DFT results

Calculations on CH2CHC(C)O* → CHCHC(C)O* + H* on Ru(10-15) with optB88-vdW//rev-vdW-DF2 (remark: the same calculation in rev-vdW-DF2 missed its lab check) yield an energy barrier for the surface reaction from the adsorbed initial state of 1.00 eV. Calculations on the surface reaction H2(ad) → 2 H(ad) on Mo(110) with coadsorbed CH2CHCH2 (2.7 nm⁻²) (1.12 nm² cell) with rev-vdW-DF2 (remark: this method missed its lab check on clean surfaces' barriers) yield an energy barrier for the surface reaction from the adsorbed initial state of 0.01 eV, a reverse barrier height, E_b,rev, from products at infinite separation on the surface of 1.02 eV, a transition-state energy relative to the gas-phase reactant of -0.40 eV and a change in transition-state energy from the clean surface, with both energies relative to the gas of -0.06 eV.